With DFT (PBE), we obtain for a neutral N vacancy (next to 1 Al) in Y2Sc3AlN6 (Cm) (36-atom cell, from the pure elements) (remark: doubtful: it includes the strain energy of another functional's geometry) a formation energy of 3.5 eV. With SevenNet-l3i5 (machine-learned potential), we obtain for a neutral F interstitial in CdZnO2 (P-4m2) (32-atom cell, from the pure elements) a formation energy of -1.1 eV. Calculations on a neutral Hf vacancy (site 1 of 2) in Hf3CN2 (C2/m) (30-atom cell, from the pure elements) with DFT (PBEsol) yield a formation energy of 4.2 eV. Calculations on a neutral Sn vacancy defect (site 1 of 3) in monoclinic Sn3Ge3N8 (Pm) (28-atom simulation cell, with respect to the elemental phases) with DFT (PBE) (remark: doubtful: it includes the strain energy of another functional's geometry) yield a formation energy of 7.6 eV. With r2SCAN meta-GGA, we obtain for a neutral Ga vacancy defect in cubic GaSb (antimony-rich, 32 atoms/cell) (remark: doubtful: it includes the strain energy of another functional's geometry) a formation energy of 1.9 eV. Calculations on a neutral Mg vacancy defect in dolomite MgCaC2O6 (R-3) (40-atom simulation cell, with respect to the elemental phases) with DFT (PBEsol) yield a formation energy of 9.3 eV. Calculations on a neutral Al vacancy defect in rhombohedral AlIn3P3Sb (R3m) (32-atom simulation cell, with respect to the elemental phases) with DFT (PBEsol) (remark: doubtful: it includes the strain energy of another functional's geometry) yield a formation energy of 3.6 eV. Calculations on a neutral Cu vacancy defect in hexagonal CuAgEu2P2 (P-6m2) (24-atom simulation cell, with respect to the elemental phases) with PET-OMat-S (machine-learned potential) yield a formation energy of 0.1 eV. With SevenNet-0 (machine-learned potential), we obtain for a neutral Na vacancy defect (site 4 of 4) in monoclinic Na6Cl5Br (P2/m) (24-atom simulation cell, with respect to the elemental phases) a formation energy of 3.5 eV. With revPBE, we obtain for neutral H in an interstitial position in tetragonal TiBa2O4 (I4/mmm) (35-atom simulation cell, with respect to the elemental phases) (remark: doubtful: it includes the strain energy of another functional's geometry) a formation energy of 2.4 eV. Calculations on a neutral O vacancy defect (next to 1 Sb and 2 Zn) in tetragonal ZnSb2O4 (P4_2/mbc) (28-atom simulation cell, with respect to the elemental phases) with revPBE (remark: doubtful: it includes the strain energy of another functional's geometry) yield a formation energy of 3.1 eV. Calculations on a neutral Mo-on-Si antisite (site 3 of 5) in W2MoGeSi5 (I4mm) (36-atom cell, from the pure elements) with r2SCAN meta-GGA (remark: doubtful: it includes the strain energy of another functional's geometry) yield a formation energy of 3.6 eV.